Relaxed structures from a DFT study of interstitial O near the interface of amorphous HfO2 on amorphous InGaZn4O7

They can include metastable forms and reference structures, such as a clean host or a free molecule. Learned potentials proposed many of the starting structures, and made any amorphous part.

A periodic cell (Ga11Hf40In11O158Zn44, charge +2, net moment 2 μB), relaxed in r2SCAN:
264
Lattice="11 0 0 0 11 0 0 0 26.5684" pbc="T T T"
O 4.255 8.804 0.353
O 0.191 7.335 0.609
O 3.041 6.551 0.686
In 1.239 2.676 0.826
Zn 10.875 10.955 0.841
Zn 2.207 8.345 0.89
O 9.583 9.527 0.865
O 1.657 10.127 1.004
Zn 7.277 7.19 1.127
O 6.627 9.055 1.083
O 6.14 5.598 1.292
Zn 3.171 0.29 1.378
O 5.12 0.224 1.451
Zn 5.789 2.058 1.462
O 1.365 4.618 1.468
In 7.88 10.621 1.596
O 10.668 1.646 1.93
Zn 4.235 5.511 1.91
O 7.594 1.636 2.22
Zn 10.18 8 2.208
Zn 4.992 9.364 2.171
O 2.466 1.804 2.351
O 5.021 3.588 2.481
O 8.811 4.207 2.624
Ga 9.152 2.442 2.739
Zn 6.809 4.468 2.727
O 8.454 7.239 2.748
O 5.048 7.475 3.049
Zn 1.391 5.208 3.254
Zn 0.834 1.652 3.648
O 3.323 5.513 3.714
O 0.055 6.506 3.729
O 7.621 10.284 3.722
In 3.548 3.031 3.774
O 6.033 7.288 3.775
O 10.304 9.177 3.904
O 4.311 10.089 3.856
In 9.02 5.667 4.147
Zn 8.189 8.533 4.319
Zn 5.916 0.107 4.352
O 9.828 1.822 4.422
O 1.571 3.445 4.354
Zn 9.486 10.893 4.512
O 7.04 4.777 4.649
O 2.249 8.233 4.598
Ga 0.407 7.985 4.807
O 4.979 1.913 4.918
O 1.609 0.351 4.969
Ga 2.905 9.952 5.031
Ga 3.323 6.732 5.131
Zn 6.274 3.252 5.49
O 8.202 7.14 5.641
Zn 0.918 4.518 5.897
O 9.962 4.871 5.892
O 4.885 7.211 5.96
Zn 9.501 2.952 6.093
Zn 6.478 6.03 6.171
O 9.011 10.485 6.305
O 6.064 10.768 6.333
O 2.251 5.87 6.443
Ga 1.278 1.266 6.557
O 0.068 7.847 6.598
O 7.713 2.372 6.733
Zn 4.671 1.142 6.751
Zn 5.32 8.937 6.813
O 3.429 9.701 6.797
O 0.391 2.842 6.894
O 5.313 4.39 6.887
Ga 7.667 0.467 7.016
In 9.412 6.552 7.327
O 2.889 1.238 7.448
Zn 10.267 9.52 7.414
O 0.418 0.109 7.719
Zn 3.727 5.152 7.653
Zn 1.627 7.247 7.939
O 7.614 5.47 7.958
In 6.588 3.568 8.429
O 6.336 8.271 8.359
Ga 2.602 10.399 8.416
O 5.282 1.918 8.472
Zn 0.658 3.833 8.677
O 10.889 5.667 8.667
O 7.667 0.222 8.809
O 9.409 8.327 8.765
O 3.431 6.787 8.907
O 1.504 8.943 8.894
O 2.595 4.071 8.954
Zn 3.347 2.277 9.188
Ga 0.276 0.892 9.412
Zn 4.585 8.282 9.458
In 6.731 6.409 9.614
O 4.167 10.175 9.562
Zn 5.706 0.472 9.669
O 10.689 2.562 9.758
In 7.704 9.291 9.814
O 2.056 0.694 9.856
O 5.344 4.838 10.003
O 10.109 10.863 10.343
Zn 8.239 1.315 10.45
O 7.386 3.1 10.412
Ga 10.332 5.904 10.421
In 10.972 8.938 10.377
In 3.302 5.426 10.533
O 8.476 6.102 10.822
O 6.037 7.948 10.855
O 4.105 2.055 11.018
O 0.567 7.078 11.092
O 6.896 10.938 11.133
Zn 5.597 3.305 11.375
O 8.958 8.85 11.504
In 3.316 10.931 11.51
Zn 8.45 4.258 11.62
Zn 10.799 2.601 11.732
O 10.446 4.526 11.664
O 1.564 9.751 11.94
O 2.278 4.54 12.126
O 3.725 6.841 12.135
Zn 2.092 7.923 12.195
Zn 9.409 10.625 12.232
O 9.102 1.594 12.274
Zn 2.776 2.612 12.406
Zn 8.322 7.358 12.535
Ga 5.176 7.922 12.58
O 4.691 9.703 12.583
O 1.023 1.807 12.967
Zn 6.351 10.77 12.969
Zn 0.548 5.443 13.06
O 5.151 4.001 13.158
O 3.737 0.932 13.435
O 6.571 7.02 13.414
O 8.198 4.11 13.543
Zn 3.49 5.1 13.637
Zn 1.041 10.86 13.693
O 6.559 1.615 13.777
Ga 8.289 2.278 13.843
O 1.392 7.107 13.797
O 9.575 6.655 13.863
O 10.203 9.974 13.869
Zn 6.497 5.078 13.964
Zn 10.757 8.129 14.322
O 7.145 9.587 14.304
O 2.966 3.186 14.417
O 10.933 4.269 14.631
Zn 4.077 10.256 14.595
Hf 4.821 2.228 14.676
O 4.524 8.198 14.736
O 2.188 9.728 14.885
Hf 1.14 2.692 14.976
O 9.326 1.531 15.167
Hf 9.296 5.272 15.346
O 3.115 5.756 15.443
Hf 2.582 7.715 15.429
Hf 8.741 10.335 15.358
Hf 6.507 7.844 15.528
O 0.988 0.863 15.609
O 7.272 5.896 15.604
O 4.769 0.678 16.012
O 5.112 3.762 16.035
O 8.479 8.349 16.106
O 8.217 3.771 16.224
O 0.648 7.973 16.168
O 7.544 0.475 16.543
O 10.242 10.027 16.623
O 1.827 3.319 16.819
Hf 1.314 10.286 16.866
O 5.388 6.57 17.028
O 5.887 9.102 17.023
Hf 3.398 4.619 17.101
O 9.84 6.046 17.134
Hf 8.749 2.076 17.195
O 2.908 8.774 17.2
Hf 6.606 4.722 17.362
Hf 10.081 8.063 17.446
Hf 5.852 0.068 17.652
O 1.947 0.701 18.101
O 10.252 3.531 18.083
Hf 4.477 7.935 18.195
O 10.161 1.053 18.298
O 7.253 2.848 18.313
O 2.977 6.219 18.306
Hf 0.918 2.317 18.516
O 4.891 4.267 18.499
O 7.689 5.791 18.727
O 0.31 9.421 18.657
O 8.75 8.676 18.927
O 7.49 0.268 19.015
O 4.715 9.896 18.962
O 5.089 1.511 19.213
O 2.319 3.802 19.248
Hf 9.555 5.12 19.172
O 0.319 6.887 19.382
Hf 9.373 10.622 19.553
O 5.676 7.474 19.852
Hf 4.191 3.245 20.087
Hf 1.889 5.703 20.053
Hf 7.206 1.996 20.269
Hf 7.679 7.754 20.337
O 8.627 3.659 20.386
Hf 1.053 8.765 20.365
O 0.625 2.018 20.538
Hf 4.33 10.992 20.535
O 2.791 7.611 20.577
O 2.382 10.31 20.58
O 8.977 1.136 20.839
O 10.941 4.698 20.755
O 8.98 6.429 20.94
O 5.907 3.416 21.111
O 10.88 10.355 21.071
O 3.316 1.681 21.198
O 3.623 5.079 21.17
O 8.375 9.532 21.308
O 6.156 0.535 21.424
Hf 9.991 2.756 21.56
Hf 4.693 7.43 21.655
Hf 1.571 0.715 21.831
O 4.681 9.488 21.902
O 10.94 8.019 22.127
O 6.696 8.064 22.237
O 1.435 6.018 22.326
Hf 10.274 5.91 22.408
O 7.89 2.558 22.689
O 5.757 5.925 22.652
Hf 6.513 10.126 22.746
Hf 9.856 9.916 22.848
Hf 6.582 4.108 22.93
O 10.839 1.205 22.953
O 1.853 3.406 23.04
Hf 3.073 4.839 23.138
O 1.619 9.777 23.071
O 10.341 3.97 23.208
O 3.583 7.349 23.364
O 8.316 5.55 23.452
Hf 1.549 7.764 23.495
O 4.678 3.555 23.628
O 8.248 10.931 23.554
O 2.322 1.069 23.81
O 8.808 8.349 23.867
Hf 7.13 7.104 24.097
O 5.672 0.563 24.233
Hf 0.566 2.568 24.43
Hf 7.78 1.577 24.637
O 0.012 6.774 24.58
O 5.813 8.811 24.641
Hf 3.979 2.036 24.833
O 10.756 9.75 24.796
O 7.196 3.641 24.942
Zn 9.154 4.208 24.892
O 2.579 5.802 24.901
O 9.534 2.179 25.109
Hf 1.758 10.529 25.052
O 5.62 6.166 25.269
O 2.206 8.493 25.316
Hf 4.054 7.345 25.48
O 2.393 3.009 25.646
Hf 9.838 8.164 25.684
O 3.611 0.191 25.842
O 10.998 4.169 25.792
O 0.728 1.052 25.983
O 8.185 7.068 25.971
Hf 5.536 10.317 26.025
Zn 5.965 4.469 26.227
O 7.305 0.353 26.252
O 5.128 2.683 26.328
Hf 1.151 5.72 26.34

A periodic cell (Ga11Hf40In11O158Zn44, charge +1, net moment 1 μB), relaxed in r2SCAN:
264
Lattice="11 0 0 0 11 0 0 0 26.5684" pbc="T T T"
O 4.362 8.7 0.29
O 0.091 7.236 0.571
O 2.992 6.577 0.681
In 1.449 2.555 0.845
O 6.806 9.017 0.829
O 9.705 9.533 0.824
Zn 2.428 8.445 0.93
Zn 0.082 10.883 0.978
Zn 7.324 7.129 1.09
O 6.143 5.571 1.314
O 5.134 0.105 1.446
Zn 5.895 1.906 1.448
O 1.381 4.53 1.453
O 1.748 10.051 1.52
In 7.998 10.575 1.53
O 10.82 1.635 1.978
Zn 4.341 5.955 1.975
Zn 3.284 0.069 2.095
O 7.763 1.516 2.237
Zn 10.214 7.994 2.185
Zn 5.478 9.361 2.317
O 2.589 1.85 2.474
O 5.315 3.345 2.597
O 8.878 4.166 2.641
O 8.491 7.236 2.717
Ga 9.265 2.404 2.75
Zn 6.874 4.455 2.751
O 4.999 7.632 3.033
Zn 1.438 5.176 3.217
O 7.095 10.033 3.497
Zn 0.944 1.777 3.702
O 3.403 5.489 3.685
O 0.105 6.471 3.707
In 3.679 3.186 3.766
O 6.045 7.188 3.754
O 10.355 9.163 3.865
O 4.039 10.39 3.867
In 9.061 5.684 4.122
Zn 7.951 8.507 4.277
Zn 5.779 0.182 4.382
O 1.671 3.504 4.415
O 9.922 1.831 4.471
O 2.261 8.214 4.604
O 7.153 4.744 4.696
Zn 10.038 10.881 4.661
Ga 0.417 7.947 4.78
O 4.965 1.962 5.011
O 1.339 0.261 5.052
Ga 3.394 6.75 5.081
Ga 2.785 9.957 5.101
Zn 6.323 3.247 5.474
O 8.23 7.154 5.627
Zn 0.952 4.568 5.92
O 9.999 4.902 5.887
O 4.906 7.211 5.996
Zn 9.505 2.999 6.09
Zn 6.503 6.038 6.101
O 8.93 10.397 6.144
O 2.296 5.925 6.419
O 6.017 10.774 6.355
Ga 1.191 1.278 6.619
O 0.082 7.872 6.585
O 7.737 2.356 6.741
Zn 4.652 1.197 6.781
Zn 5.321 8.939 6.81
O 3.364 9.608 6.835
O 0.402 2.899 6.92
O 5.313 4.395 6.874
Ga 7.677 0.444 6.953
In 9.416 6.546 7.314
O 2.837 1.167 7.441
Zn 10.186 9.521 7.378
Zn 3.741 5.185 7.638
O 0.184 0.197 7.722
Zn 1.752 7.411 7.804
O 7.605 5.479 7.96
In 6.583 3.581 8.409
O 6.333 8.295 8.378
Ga 2.639 10.414 8.445
O 5.238 1.946 8.499
Zn 0.626 3.846 8.702
O 10.776 5.613 8.694
O 7.682 0.216 8.763
O 9.395 8.34 8.757
O 2.58 4.092 8.94
O 3.427 6.832 8.902
O 1.469 9.017 8.87
Zn 3.31 2.297 9.203
Ga 0.236 0.894 9.438
Zn 4.598 8.299 9.48
Zn 5.728 0.484 9.642
In 6.719 6.415 9.608
O 4.176 10.197 9.584
O 2.03 0.712 9.848
O 10.663 2.567 9.794
In 7.698 9.299 9.813
O 5.317 4.852 9.999
Zn 8.253 1.322 10.427
O 7.364 3.096 10.4
Ga 10.293 5.902 10.438
In 10.945 8.934 10.354
O 10.085 10.861 10.38
In 3.272 5.453 10.515
O 8.439 6.1 10.848
O 6.029 7.944 10.872
O 4.069 2.068 11.033
O 0.546 7.083 11.077
O 6.9 10.949 11.111
Zn 5.571 3.32 11.358
O 8.938 8.841 11.507
In 3.307 10.95 11.523
Zn 8.417 4.25 11.627
O 10.415 4.533 11.693
Zn 10.767 2.609 11.759
O 1.558 9.761 11.932
O 2.256 4.558 12.115
O 3.702 6.854 12.13
Zn 2.064 7.93 12.193
Zn 9.385 10.617 12.247
O 9.074 1.592 12.286
Zn 2.746 2.632 12.404
Zn 8.295 7.354 12.544
Ga 5.156 7.925 12.595
O 4.692 9.715 12.579
O 1.007 1.806 12.967
Zn 6.352 10.77 12.954
Zn 0.531 5.446 13.069
O 5.133 4.002 13.151
O 3.712 0.927 13.448
O 6.548 7.011 13.426
O 8.172 4.102 13.551
Zn 3.474 5.107 13.625
Zn 1.03 10.854 13.692
O 6.537 1.609 13.777
O 1.375 7.108 13.795
Ga 8.267 2.271 13.858
O 9.555 6.648 13.87
O 10.194 9.966 13.874
Zn 6.472 5.07 13.979
Zn 10.736 8.12 14.332
O 7.146 9.582 14.289
O 2.947 3.19 14.405
O 10.917 4.261 14.632
Zn 4.066 10.255 14.599
Hf 4.801 2.227 14.673
O 4.511 8.2 14.724
O 2.176 9.72 14.881
Hf 1.123 2.685 14.976
O 9.316 1.526 15.175
Hf 9.278 5.26 15.35
O 3.104 5.754 15.434
Hf 2.57 7.712 15.432
Hf 8.731 10.327 15.364
Hf 6.498 7.839 15.533
O 0.974 0.853 15.599
O 7.26 5.889 15.613
O 4.752 0.683 16.015
O 5.103 3.764 16.026
O 8.467 8.342 16.107
O 8.198 3.757 16.224
O 0.637 7.959 16.168
O 7.523 0.472 16.529
O 10.232 10.014 16.627
O 1.818 3.314 16.807
Hf 1.303 10.282 16.867
O 5.375 6.573 17.022
O 5.87 9.104 17.013
Hf 3.384 4.62 17.1
O 9.823 6.035 17.131
Hf 8.727 2.065 17.214
O 2.896 8.778 17.196
Hf 6.597 4.717 17.371
Hf 10.08 8.049 17.459
Hf 5.841 0.07 17.652
O 1.938 0.705 18.083
O 10.244 3.525 18.069
Hf 4.46 7.927 18.201
O 10.156 1.045 18.294
O 7.242 2.863 18.325
O 2.962 6.219 18.289
Hf 0.906 2.317 18.508
O 4.88 4.268 18.491
O 7.681 5.8 18.734
O 0.306 9.412 18.658
O 8.734 8.675 18.915
O 7.499 0.293 18.995
O 4.725 9.887 18.964
O 5.089 1.503 19.207
O 2.312 3.805 19.225
Hf 9.553 5.112 19.178
O 0.304 6.877 19.354
Hf 9.366 10.612 19.552
O 5.651 7.439 19.84
Hf 4.183 3.244 20.085
Hf 1.87 5.694 20.057
Hf 7.202 1.991 20.295
Hf 7.662 7.719 20.314
O 8.638 3.646 20.378
Hf 1.062 8.766 20.37
O 0.617 2.018 20.522
O 2.792 7.599 20.547
O 2.382 10.319 20.532
Hf 4.337 10.986 20.536
O 10.945 4.692 20.748
O 8.977 1.122 20.846
O 8.986 6.422 20.927
O 5.899 3.423 21.103
O 10.878 10.353 21.06
O 3.312 1.681 21.172
O 3.593 5.049 21.173
O 8.355 9.52 21.288
O 6.158 0.52 21.421
Hf 9.992 2.745 21.569
Hf 4.681 7.41 21.659
Hf 1.569 0.716 21.805
O 4.687 9.469 21.884
O 10.934 8.019 22.106
O 6.696 8.015 22.192
O 1.425 6.021 22.316
Hf 10.257 5.899 22.423
O 7.864 2.549 22.666
O 5.708 5.903 22.669
Hf 6.527 10.081 22.74
Hf 9.839 9.899 22.829
O 10.845 1.181 22.949
Hf 6.557 4.093 22.948
O 1.781 3.396 23.014
O 1.702 9.749 22.993
Hf 3.032 4.792 23.148
O 10.305 3.959 23.203
O 8.277 5.521 23.408
O 3.55 7.348 23.356
Hf 1.514 7.761 23.506
O 4.647 3.51 23.625
O 8.249 10.914 23.552
O 2.347 1.08 23.748
O 8.777 8.337 23.847
Hf 7.119 7.079 24.096
O 5.701 0.567 24.213
Hf 0.558 2.542 24.458
O 10.975 6.74 24.527
Hf 7.774 1.558 24.639
O 5.849 8.806 24.551
O 10.815 9.651 24.692
Hf 4.042 1.946 24.846
Zn 9.145 4.195 24.903
O 2.547 5.774 24.9
Hf 1.821 10.52 24.942
O 7.189 3.622 24.953
O 9.547 2.144 25.101
O 5.617 6.132 25.281
O 2.187 8.499 25.34
Hf 4.033 7.295 25.448
O 2.408 2.954 25.608
O 3.63 0.068 25.74
Hf 9.841 8.125 25.661
O 10.998 4.155 25.751
O 8.224 6.957 25.919
O 0.795 0.942 26.005
Hf 5.544 10.246 26.035
O 7.277 0.416 26.269
Zn 5.933 4.423 26.273
O 5.128 2.63 26.359
Hf 1.133 5.682 26.376

A periodic cell (Ga11Hf40In11O158Zn44, charge +1, net moment 1 μB), relaxed in r2SCAN:
264
Lattice="11 0 0 0 11 0 0 0 26.5684" pbc="T T T"
O 4.324 8.734 0.36
O 0.14 7.289 0.599
O 3.008 6.542 0.702
O 9.656 9.543 0.837
In 1.406 2.565 0.858
O 6.758 9.058 0.897
Zn 2.299 8.369 0.956
Zn 0.042 10.884 0.967
Zn 7.295 7.178 1.129
O 6.127 5.622 1.313
O 1.742 10.063 1.448
O 5.168 0.151 1.455
Zn 5.79 2.002 1.471
O 1.334 4.538 1.462
In 7.938 10.634 1.541
Zn 3.278 0.088 2.031
O 10.755 1.637 1.954
Zn 4.284 5.671 1.993
Zn 5.192 9.222 2.119
O 7.668 1.634 2.154
Zn 10.182 7.997 2.209
O 2.541 1.819 2.464
O 5.112 3.523 2.507
O 8.836 4.204 2.625
Ga 9.208 2.441 2.71
Zn 6.836 4.445 2.713
O 8.448 7.24 2.747
Zn 1.342 5.139 3.252
O 4.625 7.407 3.369
O 5.833 7.966 3.554
Zn 0.845 1.676 3.701
O 3.291 5.38 3.711
O 0.061 6.496 3.714
O 7.588 10.285 3.677
In 3.588 3.123 3.815
O 4.146 10.272 3.761
O 10.298 9.168 3.891
In 9.023 5.678 4.143
Zn 5.869 0.096 4.313
Zn 8.096 8.515 4.294
O 9.815 1.812 4.419
O 1.558 3.437 4.409
Zn 9.464 10.873 4.482
O 7.045 4.811 4.638
O 2.252 8.23 4.602
Ga 0.412 7.981 4.784
O 4.994 1.931 4.933
O 1.54 0.326 5.01
Ga 3.438 6.755 5.023
Ga 2.859 9.957 5.047
Zn 6.302 3.268 5.467
O 8.218 7.152 5.645
Zn 0.94 4.556 5.928
O 9.971 4.878 5.886
Zn 9.51 2.958 6.078
Zn 6.501 6.049 6.145
O 4.877 7.141 6.105
O 8.978 10.473 6.277
O 6.039 10.755 6.307
O 2.287 5.924 6.387
Ga 1.251 1.272 6.578
O 0.084 7.862 6.588
Zn 4.675 1.176 6.738
O 7.717 2.373 6.727
Zn 5.333 8.913 6.806
O 3.411 9.655 6.8
O 0.387 2.856 6.913
O 5.309 4.353 6.876
Ga 7.648 0.466 6.992
In 9.426 6.546 7.324
O 2.883 1.212 7.446
Zn 10.246 9.528 7.377
Zn 3.758 5.228 7.595
O 0.366 0.127 7.731
Zn 1.777 7.392 7.775
O 7.598 5.483 7.953
In 6.584 3.574 8.414
O 6.359 8.304 8.381
Ga 2.63 10.426 8.417
O 5.273 1.919 8.474
Zn 0.646 3.829 8.688
O 10.774 5.589 8.69
O 7.668 0.232 8.793
O 9.424 8.338 8.757
O 2.593 4.095 8.919
O 3.455 6.82 8.899
O 1.535 8.969 8.885
Zn 3.347 2.304 9.177
Ga 0.27 0.887 9.426
Zn 4.603 8.305 9.466
In 6.722 6.417 9.609
O 4.178 10.195 9.569
Zn 5.721 0.476 9.66
O 10.678 2.553 9.78
In 7.722 9.301 9.808
O 2.056 0.712 9.858
O 5.333 4.847 10.005
In 10.975 8.919 10.336
Zn 8.245 1.324 10.441
O 7.376 3.101 10.407
Ga 10.302 5.891 10.433
O 10.11 10.845 10.353
In 3.281 5.441 10.499
O 8.448 6.099 10.845
O 6.03 7.943 10.868
O 4.092 2.071 11.018
O 0.554 7.068 11.084
O 6.907 10.94 11.128
Zn 5.583 3.322 11.363
O 8.954 8.838 11.503
In 3.314 10.941 11.508
Zn 8.427 4.254 11.629
Zn 10.784 2.602 11.744
O 10.423 4.524 11.691
O 1.566 9.752 11.935
O 2.267 4.549 12.107
O 3.711 6.836 12.138
Zn 2.076 7.921 12.19
Zn 9.41 10.611 12.228
O 9.093 1.586 12.281
Zn 2.763 2.624 12.394
Zn 8.303 7.355 12.538
Ga 5.163 7.919 12.581
O 4.688 9.706 12.583
O 1.019 1.806 12.967
Zn 6.352 10.765 12.961
Zn 0.546 5.443 13.059
O 5.146 4.001 13.158
O 3.729 0.932 13.436
O 6.554 7.018 13.427
O 8.185 4.104 13.555
Zn 3.484 5.113 13.615
Zn 1.039 10.854 13.686
O 6.55 1.609 13.779
Ga 8.28 2.271 13.848
O 1.381 7.108 13.798
O 9.557 6.655 13.873
O 10.199 9.972 13.874
Zn 6.485 5.075 13.977
Zn 10.745 8.124 14.325
O 7.142 9.585 14.303
O 2.958 3.192 14.404
O 10.929 4.269 14.635
Zn 4.071 10.258 14.593
Hf 4.812 2.231 14.669
O 4.514 8.204 14.74
O 2.182 9.726 14.885
Hf 1.135 2.69 14.971
O 9.321 1.532 15.174
Hf 9.289 5.267 15.349
O 3.112 5.757 15.432
Hf 2.575 7.715 15.432
Hf 8.736 10.334 15.36
Hf 6.5 7.845 15.533
O 0.982 0.86 15.603
O 7.266 5.896 15.614
O 4.76 0.684 16.013
O 5.109 3.764 16.031
O 8.472 8.351 16.11
O 8.208 3.768 16.23
O 0.641 7.973 16.17
O 7.532 0.477 16.535
O 10.234 10.027 16.629
O 1.827 3.317 16.809
Hf 1.306 10.287 16.866
O 5.38 6.574 17.03
O 5.878 9.106 17.023
Hf 3.393 4.622 17.094
O 9.832 6.046 17.134
Hf 8.736 2.072 17.207
O 2.9 8.779 17.203
Hf 6.602 4.723 17.37
Hf 10.078 8.062 17.455
Hf 5.845 0.073 17.652
O 1.941 0.706 18.09
O 10.252 3.535 18.073
Hf 4.465 7.933 18.204
O 10.158 1.056 18.299
O 7.246 2.861 18.322
O 2.965 6.22 18.294
Hf 0.913 2.322 18.509
O 4.884 4.272 18.496
O 7.685 5.801 18.734
O 0.303 9.422 18.664
O 8.737 8.68 18.922
O 7.497 0.29 19.003
O 4.722 9.895 18.966
O 5.088 1.511 19.21
O 2.315 3.807 19.234
Hf 9.557 5.122 19.175
O 0.313 6.891 19.371
Hf 9.369 10.62 19.555
O 5.657 7.457 19.855
Hf 4.185 3.251 20.087
Hf 1.88 5.703 20.054
Hf 7.205 2 20.287
Hf 7.666 7.736 20.328
O 8.64 3.655 20.376
Hf 1.059 8.769 20.373
O 0.624 2.024 20.528
O 2.382 10.321 20.545
Hf 4.335 10.996 20.536
O 2.796 7.609 20.556
O 8.978 1.133 20.845
O 10.949 4.702 20.75
O 8.987 6.43 20.933
O 5.902 3.431 21.104
O 10.881 10.359 21.07
O 3.313 1.687 21.184
O 3.597 5.061 21.176
O 8.363 9.528 21.297
O 6.159 0.53 21.419
Hf 9.995 2.756 21.564
Hf 4.68 7.434 21.67
Hf 1.57 0.719 21.813
O 4.683 9.488 21.899
O 10.933 8.031 22.126
O 6.695 8.043 22.215
O 1.426 6.038 22.328
Hf 10.265 5.909 22.419
O 7.871 2.569 22.668
O 5.72 5.923 22.666
Hf 6.525 10.107 22.743
Hf 9.843 9.917 22.841
Hf 6.561 4.114 22.94
O 10.845 1.194 22.952
O 1.801 3.42 23.04
O 1.705 9.762 23.021
O 10.312 3.97 23.199
Hf 3.044 4.827 23.152
O 8.29 5.553 23.425
O 3.556 7.346 23.376
Hf 1.517 7.773 23.523
O 8.25 10.942 23.539
O 4.655 3.537 23.626
O 2.335 1.092 23.766
O 8.774 8.37 23.875
Hf 7.121 7.104 24.11
O 5.692 0.586 24.209
Hf 0.559 2.554 24.459
Hf 7.778 1.583 24.629
O 10.98 6.761 24.561
O 5.832 8.825 24.59
O 10.818 9.672 24.715
Hf 4.02 1.985 24.839
O 7.196 3.649 24.948
Zn 9.149 4.216 24.895
O 2.549 5.787 24.917
Hf 1.823 10.532 24.975
O 9.546 2.162 25.101
O 5.611 6.157 25.278
O 2.204 8.509 25.356
Hf 4.024 7.305 25.492
O 2.397 2.97 25.632
O 10.988 4.171 25.748
Hf 9.835 8.155 25.684
O 3.636 0.109 25.761
O 0.781 0.959 26.009
O 8.207 7.006 25.952
Hf 5.547 10.299 26.018
O 7.297 0.392 26.226
O 5.131 2.669 26.334
Zn 5.949 4.46 26.258
Hf 1.125 5.688 26.379
